CoRu (Pmma, no. 51) | DFT (r2SCAN) | highest lattice vibrational frequency: 277 cm⁻¹ | phonon band center: 195 cm⁻¹ | Debye temp. (from avg. phonon frequency): 374 K | width of the largest phonon bandgap: 0 cm⁻¹ | zero-point vibrational energy: 36.2 meV atom⁻¹ | specific heat at constant volume at 298 K: 0.289 J/g·K
Cu2FeInSe4 (I-42m) | DFT (r2SCAN) (remark: may be too low, without LO-TO splitting) | highest lattice vibrational frequency: 264 cm⁻¹